Computed values

MACE-MPA-0 (machine-learned potential) run on Rb2Ca2AsSb (space group P4mm), +1.5% biaxial strain in the (001) plane, other dimensions held finished: minimum optical phonon frequency ω_min at the Γ point (imaginary modes negative) = 45.52 cm-1
PBE+D3(BJ) run on ordered Hf0.5Zr0.5Se2 (space group P-3m1), +1.5% biaxial strain in the (0001) plane finished: minimum optical phonon frequency ω_min at the Γ point (imaginary modes negative) = 26.15 cm-1
PET-OMat-S+D3(BJ) (machine-learned potential) run on ordered InSe0.625S0.375 (space group Pm) finished: minimum optical phonon frequency ω_min at the Γ point (imaginary modes negative) = 18.54 cm-1
MACE-MPA-0 (machine-learned potential) run on Pb2HfTiO6 (space group P4mm) finished: minimum optical phonon frequency ω_min at the Γ point (imaginary modes negative) = 18.30 cm-1
r²SCAN run on ZnSnO3 (space group R3c), +3% biaxial strain in the (0001) plane finished: minimum optical phonon frequency ω_min at the Γ point (imaginary modes negative) = 100.6 cm-1, ε∞ (isotropic average) = 4.537, long-wavelength index of refraction (isotropic average) = 2.130
PBEsol run on Ni2Cu2N (space group P4/mmm) finished: minimum optical phonon frequency ω_min at the Γ point (imaginary modes negative) = 127.1 cm-1
RPBE run on Cs2HfVBr6 (space group P-3m1) (remark: doubtful) finished: minimum optical phonon frequency ω_min at the Γ point (imaginary modes negative) = 20.82 cm-1
PET-MAD-S 1.6+D3(BJ) (machine-learned potential) run on Cu2Ga2S3Se (space group C2) finished: minimum optical phonon frequency ω_min at the Γ point (imaginary modes negative) = 64.23 cm-1
GFN1-xTB (tight binding) run on InGa2P2As (space group P3m1), at 6 GPa finished: minimum optical phonon frequency ω_min at the Γ point (imaginary modes negative) = 22.67 cm-1
PET-OMAD-S (machine-learned potential) run on NbSSe, sheet finished: minimum optical phonon frequency ω_min at the Γ point (imaginary modes negative) = 158.1 cm-1
PBE run on GeSi5C6 (space group P3m1), -3% biaxial strain in the (0001) plane finished: minimum optical phonon frequency ω_min at the Γ point (imaginary modes negative) = 115.6 cm-1
PET-OMAD-S (machine-learned potential) run on CdZnAsI (space group R3m), -3% biaxial strain in the (0001) plane finished: minimum optical phonon frequency ω_min at the Γ point (imaginary modes negative) = 34.56 cm-1